{"formula": "beta-Ga2O3", "sg": "C2/m, #12", "case": "complex formed by a tin dopant on a gallium site and an indium dopant on a gallium site, charge state +1, at the Ga site coordinated by 6 O at 1.94–2.07 Å", "xc": "DFT (r2SCAN)", "remark": "such values missed their lab check, which had only other elements", "initial-state chemical shift of the gallium 2p binding energy for one atom 2.7 Å from the centre of the defect, referenced to the perfect lattice [eV]": 0.43, "initial-state chemical shift of the gallium 2p binding energy for one atom 2.8 Å from the centre of the defect, referenced to the perfect lattice [eV]": 0.46, "Ga 2p binding energy shift from the defect-free crystal in the initial-state approximation, for one atom 4.1 Å from the defect centre (lower value of 2 site types at this distance) [eV]": 0.24, "Ga 2p BE shift vs. defect-free bulk in the initial-state approximation (single atom 4.1 Å from the defect centre, higher-valued of 2 environments at this distance) [eV]": 0.44}
{"formula": "CuAu-type InGaAs2", "case": "complex formed by a vacant gallium site and a tellurium dopant on an arsenic site, net charge -2 e, In/Ga ordering on alternate (001) planes, unlike the near-random real alloy", "xc": "DFT (r2SCAN)", "remark": "such values missed their lab check, which had only other elements; one k-point can split like atoms by about 0.3 eV", "initial-state chemical shift of the gallium 2p binding energy for one atom 3.4 Å from the centre of the defect, referenced to the perfect lattice [eV]": -0.27, "In 3d binding-energy shift from the defect-free crystal in the initial-state approximation (average of 2 atoms 3.4 Å from the defect center) [eV]": -0.22, "In 3d binding-energy shift from the defect-free crystal in the initial-state approximation (average of 2 atoms 4.2 Å from the defect center) [eV]": -0.51, "Ga 2p binding-energy shift from the defect-free crystal in the initial-state approximation (average of 2 atoms 4.3 Å from the defect center) [eV]": -0.61, "In 3d binding-energy shift from the defect-free crystal in the initial-state approximation (average of 2 atoms 4.3 Å from the defect center) [eV]": -0.52, "In 3d binding-energy shift from the defect-free crystal in the initial-state approximation (average of 2 atoms 5.0 Å from the defect center) [eV]": -0.56}
{"formula": "zinc-blende GaP", "sg": "F-43m, #216", "case": "complex formed by an oxygen dopant on a phosphorus site and a magnesium dopant on a gallium site, charge state 0", "xc": "DFT (r2SCAN)", "remark": "such values missed their lab check, which had only other elements; one k-point can split like atoms by about 0.3 eV", "Ga 2p binding-energy shift from the defect-free crystal in the initial-state approximation (average of 3 atoms 2.6 Å from the defect center) [eV]": 0.90, "P 2p binding-energy shift from the defect-free crystal in the initial-state approximation (average of 3 atoms 3.2 Å from the defect center) [eV]": -0.62, "P 2p binding-energy shift from the defect-free crystal in the initial-state approximation (average of 5 atoms 3.9 Å from the defect center) [eV]": 0.11, "Ga 2p binding-energy shift from the defect-free crystal in the initial-state approximation (average of 2 atoms 4.1 Å from the defect center) [eV]": -0.18, "P 2p binding-energy shift from the defect-free crystal in the initial-state approximation (average of 3 atoms 4.5 Å from the defect center) [eV]": 0.15}
{"formula": "wurtzite GaN", "sg": "P63mc, #186", "case": "complex formed by an interstitial hydrogen atom and a vacant nitrogen site, charge state +2", "xc": "DFT (r2SCAN)", "remark": "such values missed their lab check, which had only other elements; the H fills the vacancy", "Ga 2p binding-energy shift from the defect-free crystal in the initial-state approximation (average of 3 atoms 2.1 Å from the defect center) [eV]": 1.54, "initial-state chemical shift of the gallium 2p binding energy for one atom 2.4 Å from the centre of the defect, referenced to the perfect lattice [eV]": 1.62, "initial-state chemical shift of the gallium 2p binding energy for one atom 3.2 Å from the centre of the defect, referenced to the perfect lattice [eV]": 0.76}
{"formula": "zinc-blende GaAs", "sg": "F-43m, #216", "case": "complex formed by a sulfur dopant on an arsenic site and antisite gallium on the arsenic sublattice, charge state -1", "xc": "DFT (r2SCAN)", "remark": "such values missed their lab check, which had only other elements; one k-point can split like atoms by about 0.3 eV", "initial-state chemical shift of the gallium 2p binding energy for one atom 1.4 Å from the centre of the defect, referenced to the perfect lattice [eV]": -0.55, "initial-state chemical shift of the gallium 2p binding energy for one atom 2.0 Å from the centre of the defect, referenced to the perfect lattice [eV]": -2.30, "average initial-state Ga 2p core-level shift (CLS, binding-energy scale) from pristine bulk for 2 atoms in the shell 3.1 Å from the defect center, lower in value of the shell's 2 environments [eV]": -1.01, "Ga 2p BE(defective) − BE(pristine), initial state only, 2-atom mean for the higher-valued of 2 kinds of site at 3.1 Å from the defect centre [eV]": 0.30, "Ga 2p binding energy shift from the defect-free crystal in the initial-state approximation, for one atom 4.2 Å from the defect centre (lower value of 2 site types at this distance) [eV]": -0.97, "Ga 2p BE shift vs. defect-free bulk in the initial-state approximation (single atom 4.2 Å from the defect centre, higher-valued of 2 environments at this distance) [eV]": 0.31}